First-principles data

compound & space group & method & calculated bandgap energy [eV] \\
\hline
D022 Al$_3$V & - & r2SCAN meta-GGA & 0.00 \\
InTi & Pmma & r2SCAN+SOC & 0.00 \\